First-principles data

* Pd$_{4}$Mg$_{3}$Al [P4/mmm, tetragonal], 33% unlike-species pairs, P4/mmm ordering: TPSS (remark: doubtful) energy relative to the Im-3m order -7.476 meV/atom